r2SCAN meta-GGA run on ilmenite CdSnO₃ (R3̄, no. 148), copper-on-cadmium substitution, 1 in every 8 substituted finished: lattice parameter along the a axis = 5.472 Å, lattice parameter c = 14.92 Å, ⟨dNN⟩ (dopant site, 6-fold coordination) = 2.231 Å, change in average atomic volume = -1.638 %
DFT (PBEsol) run on SrPdAuGa2 (Cmme) finished: lattice parameter along the a axis = 6.178 Å, length of lattice vector b = 6.191 Å, lattice parameter c = 10.56 Å
r2SCAN meta-GGA run on Ca₆RhPt (Amm2, no. 38) finished: lattice parameter along the a axis = 9.411 Å, length of lattice vector b = 4.073 Å, lattice parameter c = 12.69 Å
r2SCAN meta-GGA run on Pt₃AgCu₂Al₂ (Pmmm, no. 47), cadmium-on-copper substitution, 1 in every 8 substituted finished: lattice parameter along the a axis = 3.938 Å, length of lattice vector b = 4.027 Å, lattice parameter c = 7.229 Å, ⟨dNN⟩ (dopant site, 12-fold coordination) = 2.805 Å, change in average atomic volume = 1.952 %
r2SCAN meta-GGA run on Cd2Zn3SSe4 (C2) finished: lattice parameter along the a axis = 12.92 Å, length of lattice vector b = 5.811 Å, lattice parameter c = 9.100 Å
r2SCAN meta-GGA run on CaF2-type NiSi₂, rhodium-on-silicon substitution, 1 in every 32 substituted finished: lattice parameter along the a axis = 5.379 Å, ⟨dNN⟩ (dopant site, 4-fold coordination) = 2.530 Å, change in average atomic volume = -0.031 %
r2SCAN meta-GGA run on NiWO₄ (C2/m, no. 12), antimony-on-nickel substitution (site 2 of 2), 1 in every 4 substituted finished: lattice parameter along the a axis = 9.739 Å, length of lattice vector b = 8.738 Å, lattice parameter c = 8.099 Å, ⟨dNN⟩ (dopant site, 6-fold coordination) = 2.209 Å, change in average atomic volume = 7.053 %
r2SCAN meta-GGA run on AuAgC4N4 (P2/c) finished: lattice parameter along the a axis = 6.072 Å, length of lattice vector b = 5.245 Å, lattice parameter c = 13.07 Å
HSE06 hybrid DFT run on Hf2SnSe6, sheet finished: lattice parameter along the a axis = 6.579 Å, thickness between the outermost atoms = 3.128 Å
r2SCAN meta-GGA run on FeSi₂ (P4/mmm, no. 123), platinum-on-silicon substitution, x_Pt = 6.25% finished: lattice parameter along the a axis = 2.680 Å, lattice parameter c = 5.194 Å, ⟨dNN⟩ (dopant site, 5-fold coordination) = 2.514 Å, change in average atomic volume = 1.690 %
r2SCAN+D3(BJ) run on 4H-NbSe2 (P-6m2), Na substituting for Nb (site 1 of 3), 1 in 16 finished: lattice parameter along the a axis = 3.481 Å, lattice parameter c = 25.24 Å, ⟨dNN⟩ (dopant site, 6-fold coordination) = 2.742 Å, change in average atomic volume = 0.763 %
r2SCAN meta-GGA run on Ca₃PdNi (P2₁/m, no. 11) finished: lattice parameter along the a axis = 7.940 Å, length of lattice vector b = 4.189 Å, lattice parameter c = 8.190 Å, density = 3.786 g/cm3, avg. NN distance rNN = 2.775 Å, conventional unit cell angle β = 113.2 deg
r2SCAN meta-GGA run on Hf₅C₃Sn₂ (P1̄, no. 2) finished: lattice parameter along the a axis = 3.329 Å, length of lattice vector b = 3.329 Å, lattice parameter c = 17.14 Å
r2SCAN meta-GGA run on BaSbAs₂ (C2/m, no. 12), lead-on-antimony substitution, 1 in every 8 substituted finished: lattice parameter along the a axis = 10.41 Å, length of lattice vector b = 7.998 Å, lattice parameter c = 6.321 Å, ⟨dNN⟩ (dopant site, 3-fold coordination) = 2.837 Å, change in average atomic volume = 0.027 %
DFT (PBEsol) run on MnNi₆Sb (P6̄m2, no. 187), platinum-on-nickel substitution (site 2 of 2), 1 in every 18 substituted (remark: not the ground state) finished: lattice parameter along the a axis = 5.134 Å, lattice parameter c = 4.154 Å, ⟨dNN⟩ (dopant site, 12-fold coordination) = 2.601 Å, change in average atomic volume = 2.197 %
HSE06 hybrid DFT run on KMgTlSiTe4 (I222) finished: lattice parameter along the a axis = 7.095 Å, length of lattice vector b = 8.558 Å, lattice parameter c = 8.635 Å